Calculated properties

the reaction CHC(CF3)O* + O* → CC(CF3)O* + OH* on Rh(100) by harmonic transition-state theory on RPBE//rev-vdW-DF2 → 200 °C forward rate constant per site at unit coverages, log10(k/s⁻¹) 4.5, 300 °C forward rate constant per site at unit coverages, log10(k/s⁻¹) 5.9, 400 °C forward rate constant per site at unit coverages, log10(k/s⁻¹) 6.9, log10(k_rev/s⁻¹) at 300 °C, per site at unit coverages 5.3
(CH3)2NNH2* → CH3N(CH2)NH2* + H* on Ru(0001) with 1.9 chd per nm², 1.59 nm² cell, chd: 1,3-cyclohexadiene by harmonic transition-state theory on rev-vdW-DF2 (remark: this method missed its lab check on clean surfaces' barriers; may be too fast, as any rise to the separated fragments isn't counted) → log10(k1/s⁻¹), forward step, T = 200 °C 8.1, log10(k1/s⁻¹), forward step, T = 300 °C 8.9, log10(k1/s⁻¹), forward step, T = 400 °C 9.5
bond scission of adsorbed CHCCHCHCCH2C that gives CCH2CCHCHCC* and H* on iridium (100) by harmonic transition-state theory on RPBE//rev-vdW-DF2 → log10(k1/s⁻¹), forward step, T = 200 °C 3.4, log10(k1/s⁻¹), forward step, T = 300 °C 5.1, log10(k1/s⁻¹), forward step, T = 400 °C 6.4, log10(k_rev/s⁻¹) at 300 °C, per site at unit coverages 6.9